Computed values

Ca1 Cd1 In6 (space group Fm-3m) by DFT-PBEsol → average volume per atom 25 A^3/atom
MnZr6I12 (space group R-3) by r2SCAN+rVV10 → average volume per atom 34 A^3/atom